formula; space group; theory; formation enthalpy [eV atom⁻¹]; experiment
CsAgCo2Cl8; P1, no. 1; r²SCAN+U+rVV10; -0.99; -
Y8C5; C2/m, no. 12; r2SCAN; -0.37; -
Y3NpS4; R-3m; r2SCAN; -2.22; -
Tutton salt Rb2Cu(SO4)2·6H2O; -; r²SCAN+U; -1.39; -
ZnIn2S4; P-42m, no. 111; r2SCAN; -0.81; -
RhCu5; C2/m, no. 12; r2SCAN; 0.01; -
Zr3Pt2AuAl3; P-62m, no. 189; r2SCAN; -0.97; -
Ce3As2N2; C2/m, no. 12; r2SCAN; -1.58; -
C5H4BrCl2CuN; C2/c, no. 15; r²SCAN+rVV10; -0.16; -
TlUO3F; P2_1/m, no. 11; r2SCAN; -2.84; -
BaHfSi2O7; C2; r2SCAN; -3.29; -
gamma-CaCl2·4H2O; -; r²SCAN+rVV10; -1.43; CaCl2(H2O)4 (P-1): formation enthalpy = -480.3 kcal/mol, or -1.389 eV/atom (298 K)
Y2CoIr2; Immm, no. 71; r2SCAN; -0.68; -
YMg5In6; Immm, no. 71; r2SCAN; -0.23; -
Rb3Cu2F7; I4/mmm, no. 139; r²SCAN+U; -2.48; -
Na2MnHf2Se6; C2/m; r²SCAN+rVV10; -1.42; -
Rb4PbGe3Br12; Im-3m, no. 229; r²SCAN+rVV10; -1.21; -
CuAlSe2; R3m, no. 160; r2SCAN; -0.66; -
C11H8N2S; P21; r²SCAN+rVV10; 0.08; -
LiCd2InS4; Cm, no. 8; r2SCAN; -0.95; -
NaYPuCl6; P-31c; r²SCAN+U; -2.38; -
Cs2NaAu3F12; R-3; r2SCAN; -1.95; -
KBaAu3H6; R3; r2SCAN; -0.26; -
Ta2WGe6; C222; r2SCAN; -0.06; -